| Crystal | Space group | Case | Functional | Surface energy [J/m2] |
|---|---|---|---|---|
| sodium palladium carbide (Na2PdC2) | P-3m1 | (11-20) surface plane, 8.9 Å slab | PBEsol | 0.44 |